Calculations on Co incorporated on the Al sublattice (Co<sub>Al</sub>) in 2H-aluminum nitride (charge +1, spin 5/2, about C3v symmetry, nucleus: Al with 4 N at 1.88 to 1.92 Å, 3.1 Å from the atom with the most spin, mean of 3 alike) with PBEsol on HSE06 geometries yield an e²qQ/h of ²⁷Al of 4.09 MHz and a spin density integrated over the atom's Voronoi cell of 0.016 electrons.
Calculations on a complex of the H interstitial and the H interstitial (H<sub>i</sub>–H<sub>i</sub>) in theta-aluminum oxide (space group No. 12) (charge +1, spin 1/2, about C1 symmetry, nucleus: Al with 6 O at 1.85 to 2.01 Å, 3.99 Å from the atom with the most spin) with PBEsol on HSE06 geometries (remark: this charge is never the stable one) yield an e²qQ/h of ²⁷Al of 3.13 MHz and a spin density integrated over the atom's Voronoi cell of 0.006 electrons.